A (101̄1)-oriented surface of Zn₂SrSb₂ [P3̄m1] (Zn-terminated, with Sb beneath) was studied in r2SCAN+rVV10, where its tensile surface stress averaged over directions equals 0.1 N/m.

A (0001)-oriented surface of shandite Sn₂Rh₃S₂ [R3̄m] (terminated by half a plane of Sn, with S beneath) was studied in r2SCAN, where its tensile surface stress averaged over directions equals 1.6 N/m.

A (103)-oriented surface of Cu₂ScSi₂ [I4/mmm] (Cu-terminated, with Si beneath) was studied in r2SCAN, where its tensile surface stress averaged over directions equals 1.2 N/m.

A (101)-oriented surface of ThPS [P4/nmm] (S-terminated, with P beneath) was studied in r2SCAN, where its tensile surface stress averaged over directions equals 1.2 N/m.

The (001) surface of PbTe3 [P4/mmm] (ending in half a plane of PbTe over 2 Te) was studied in r2SCAN+rVV10, where its tensile surface stress averaged over directions equals 1.8 N/m.

A (100)-oriented surface of Sn₃AuCa₄ [P4/mmm] (terminated by half a plane of Ca, with AuSn₃ beneath) was studied in r2SCAN, where its tensile surface stress averaged over directions equals -0.1 N/m.

A (101̄1)-oriented surface of GeSb₄Te₄ [P3̄m1] (Te-terminated, with Sb and Te beneath) was studied in r2SCAN+rVV10, where its tensile surface stress averaged over directions equals 0.5 N/m.

The (110) surface of LaY4In5 [P4/mmm] (ending in LaY4In5 over LaY4In5) was studied in r2SCAN, where its tensile surface stress averaged over directions equals 1.4 N/m.

A (100)-oriented surface of ZnK₃H₅ [I4/mcm] (K-terminated, with 2 H beneath) was studied in r2SCAN, where its tensile surface stress averaged over directions equals 0.1 N/m.

The (010) surface of Sr2FeUO6 [P21/c] (ending in O over O) was studied in r2SCAN+U, where its tensile surface stress averaged over directions equals -0.3 N/m.

A (001)-oriented surface of alumotantite (TaAlO₄) (terminated by 2 O, with AlTa beneath) was studied in r2SCAN, where its tensile surface stress averaged over directions equals 0.5 N/m.

The (0001) surface of Ca3N2 [R-3c] (ending in N over 3 Ca) was studied in r2SCAN, where its tensile surface stress averaged over directions equals -1.0 N/m.